DFT results

r2SCAN meta-GGA run on CuHfZr (C2/m, #12) (remark: doubtful: it includes the strain energy of another functional's geometry) finished: energy relative to the composition-weighted average of CuZr2 and CuHf2 in their C2/m forms = 6.664 meV atom⁻¹
DFT (PBE) run on ZrSnSi2O8 (Immm, #71) finished: static dielectric constant κ = 19
DFT (PBE) run on Sc5InN6 (P2/m) finished: theoretical largest energy gap near the Fermi level = 0.520 eV, theoretical electronic gap between occupied and empty levels = 0.520 eV
DFT (PBE) run on thortveitite-type magnesium pyroarsenate, (110) surface, 15.3 Å film finished: CBM depth below vacuum = 4.1 eV
DFT (PBEsol) run on HfPdAl (F-43m) (remark: doubtful) finished: average DOS within approximately ±0.4 eV of the Fermi level = 1.124 states/eV per atom
DFT (PBEsol) run on MoSi3C4 (Cm, #8), Ga_Si defect (site 5 of 6), 1 in 12 finished: average DOS within approximately ±0.4 eV of the Fermi level = 0.241 states/eV per atom
rev-vdW-DF2 run on Sn2SSe3 (P-1, #2), neutral Va_Se defect (site 3 of 3), 24-atom cell finished: theoretical electronic gap between occupied and empty levels = 0.115 eV
HSE06 hybrid DFT run on Mn2SeTe (P-6m2, #187) finished: largest on-site spin moment = 4.296 μ_B
DFT (PBE) run on Zr5CN4 (I4/mmm, #139), (110) surface, 4.6 Å film finished: average nearest-neighbor distance = 2.219 Å, slab thickness between the outermost nuclei = 2.339 Å, separation of the closest pair of atoms = 2.196 Å
EAM (force field) run on MoPb2 (P6422) finished: volume = 25 Å³/atom
PBE+D3(BJ) run on Hf2ZrSe6 (P-31m, #162), two-dimensional (2D) nanosheet, 4 layers finished: cleavage energy = 0.5 J m⁻²
DFT (PBE) run on Sc2Hf5ZrN2 (Amm2, #38) finished: formation energy per atom = -0.8 eV/atom
DFT (PBE) run on BaPbSSe (R3m, #160) finished: theoretical largest energy gap near the Fermi level = 1.684 eV, theoretical electronic gap between occupied and empty levels = 1.684 eV
DFT-LDA run on TaMoN2 (P-3m1, #164), C_N defect, 25% C finished: average DOS within approximately ±0.4 eV of the Fermi level = 0.329 states/eV per atom
DFT (PBE) run on GeSi3C4 (Cm, #8), (010) surface, 7.1 Å film finished: ionisation energy = 5.0 eV
DFT (PBE) run on BaPt2S3 (P4_12_12, #92), neutral Va_Ba defect, 24-atom cell finished: mean outward NN displacement Δr around the defect = 0.013 Å, largest displacement of a host atom = 0.294 Å